DFT results

## tetragonal Ca4 Ge1 Se5 (space group I4, tetragonal)
r2SCAN+rVV10 and r2SCAN results
dominant Raman mode frequency: 169 1/cm
percent of the area under the Raman spectrum due to the strongest band: 72
Raman efficiency of the strongest peak: 7400 ×10⁻⁹ per cm per sr
combined scattering efficiency of all Raman-active modes: 10000 ×10⁻⁹ per cm per sr
average ion-clamped dielectric constant: 6.44

## ZrCuSiAs-type LaZnAsO
r²SCAN results
dominant Raman mode frequency: 88 1/cm
percent of the area under the Raman spectrum due to the strongest band: 41
Raman efficiency of the strongest peak: 1300 ×10⁻⁹ per cm per sr
combined scattering efficiency of all Raman-active modes: 3100 ×10⁻⁹ per cm per sr
average ion-clamped dielectric constant: 8.84